Simulation summary

1. c-[C(CH(CH2)2)CCHC(CH3)(O)CCH]* → c-[C(CH(CH)(CH2))CCHC(CH3)(O)CCH]* + H* on Ru(10-15): rev-vdW-DF2 (remark: this method missed its lab check) barrier height from the adsorbed reactant to the transition state 0.47 eV
2. surface reaction RhCl(CO)2(ads) → RhCl(CO)(ads) + CO(ads) on CH3-covered Rh(111) (6.0 CH3 per nm²), 1.01 nm² cell: optB88-vdW//rev-vdW-DF2 (remark: the same calculation in rev-vdW-DF2 missed its lab check on clean surfaces' barriers; the barrier may be too high, as the path starts above the reactants' lowest state; the layer rearranges into a higher form than its reference, and a lower one may exist; the search may have missed a lower arrangement of the layer) barrier height from the adsorbed reactant to the transition state 0.29 eV, TS energy vs. gas-phase reactant -2.84 eV, ETS(covered) − ETS(clean), both relative to the gas phase 0.42 eV
3. Ir(C2H4)(acac)* → Ir(C2H4)* + acac* on Ir(211), acac: acetylacetonate: RPBE//rev-vdW-DF2 barrier height from the adsorbed reactant to the transition state 0.23 eV
4. reaction Mo((CH3)3CN)Cl* → Mo((CH3)3CN)* + Cl* on Mo(110): optB88-vdW//rev-vdW-DF2 (remark: the same calculation in rev-vdW-DF2 missed its lab check) barrier height from the adsorbed reactant to the transition state 0.37 eV